Formula  Space group  Case  Method  Remark  Result
cubic ZnS(110)/SnWO$_4$(010) heterojunction  -  -  r2SCAN+rVV10 with HSE06 band edges  -  valence offset (film less substrate) 0.107 eV; conduction offset (film less substrate) 1.73 eV
Mn$_3$Ni$_4$Al  Im$\bar{3}$m  -  r2SCAN  -  shear modulus 48 GPa; Young's modulus 130 GPa
YZr4N2  R-3m  partner: sapphire(0001)  r2SCAN  -  work of adhesion to sapphire(0001) by r2SCAN 1.36 J/m²
cubic CdS(110)/Dy$_2$O$_3$(110) heterojunction  -  -  r2SCAN+rVV10 with HSE06 band edges  4f levels left out  valence offset (film less substrate) 1.01 eV; conduction offset (film less substrate) -2.37 eV
Co$_2$FeAl(100) deposited on LiOH(001)  -  -  r2SCAN+rVV10  -  shortest distance across 2.09 Å; interface dipole 2.48 eV
Fm-3m CaS(100) on C2/m Al2O3(100)  -  -  r2SCAN+rVV10  -  work of separation 0.366 J/m²; shortest distance across 2.94 Å; interface dipole 0.292 eV
Au(100) on Ba$_2$SnO$_4$(001)  -  -  r2SCAN+rVV10 with HSE06 band edges  this method failed a lab check: a barrier's change between two metals on one substrate  electron barrier 2.47 eV; hole barrier 1.95 eV
Au(110) deposited on cubic HfO$_2$(110)  -  -  r2SCAN+rVV10  -  shortest distance across 2.31 Å; interface dipole 1.06 eV